Crystal; Symmetry; Functional; Result
monoclinic PtCu2Y2Sr2BaO10; Cm; r2SCAN+U, with HSE06's ε∞; "max. Gamma-point phonon frequency (incl. LO/TO splitting) 696 cm^-1; static birefringence 1.12"
Ca5CuO6; C2/m; r2SCAN+U, with HSE06's ε∞; "max. Gamma-point phonon frequency (incl. LO/TO splitting) 609 cm^-1; static birefringence 1.43"
tetragonal TaCu2GdSr2O8; I4/mcm; r2SCAN+U, with PBEsol+U's ε∞; "max. Gamma-point phonon frequency (incl. LO/TO splitting) 892 cm^-1; static birefringence 3.02"
GaMoO4; I41md; r2SCAN, with HSE06's ε∞; max. Gamma-point phonon frequency (incl. LO/TO splitting) 837 cm^-1
monoclinic gadolinium tungsten oxide Gd2W2O9; P21/c; r2SCAN+U, with HSE06's ε∞; "max. Gamma-point phonon frequency (incl. LO/TO splitting) 906 cm^-1; static birefringence 2.33"
tetragonal zinc manganese sulfide Zn3MnS4; I-42m; r2SCAN+rVV10, with HSE06's ε∞; max. Gamma-point phonon frequency (incl. LO/TO splitting) 350 cm^-1
tetragonal copper gallium oxide CuGa2O4; I41/amd; r2SCAN+U, with HSE06's ε∞; max. Gamma-point phonon frequency (incl. LO/TO splitting) 700 cm^-1
monoclinic potassium sodium manganese oxide K2NaMnO4; P21/m; r2SCAN+U, with HSE06's ε∞; max. Gamma-point phonon frequency (incl. LO/TO splitting) 881 cm^-1